Simulation summary

Formula  Space group  System  Method  Remark  Theoretical band gap [eV]  measured
Tl4PI  R-3m, No. 166  constrained to the Cs4PI lattice  HSE06  -  0.37  -
HfWGa4  F-43m, No. 216  -  HSE06  -  0.00  -
Ba2YPdO6  Fm-3m, No. 225  -  HSEsol  -  0.00  -
W2Mo2SSe7  P3m1, No. 156  -  rVV10  -  0.48  -
Mg5ZnTe6  P-31m  -2% uniaxial strain along [0001]  LDA (VWN)  doubtful: the gap is so narrow that the bands may be crossed or inverted  0.12  -
HfZr2C2  R-3m  -  HSE06  -  0.00  -
Cs2H2FCl3  Fmm2, No. 42  uniaxial strain ∥ [100]: +2.4%  HSE06  -  6.06  -
YHfB4  Immm, No. 71  -  HISS  -  0.00  -
C  Fd-3m  -1% uniaxial strain along [110]  DD-RSH-CAM  -  5.58  unstrained C (diamond, Fd-3m): band gap 5.5 eV (298 K)
K3H2F  Immm  at 1.5 GPa  TASK  -  6.76  -
TaV2C2  R-3m, No. 166  -  LDA  -  0.00  -
Cd2Zn3S4Te  R3m, No. 160  constrained to the Mg2Zn3S4Te lattice  HSE06  -  0.55  -
Ge2Si  P-3m1, No. 164  -  PBEsol  -  0.34  -
RuCu3  P-6m2, No. 187  -  HISS+SOC  -  0.00  -
MgHg3S4  P3m1, No. 156  +2.25% shear deformation between [1-100] and [0001]  PBEsol  doubtful: the gap is so narrow that the bands may be crossed or inverted  0.07  -
GaAlNP  Cc, No. 9  -  TM  -  1.66  -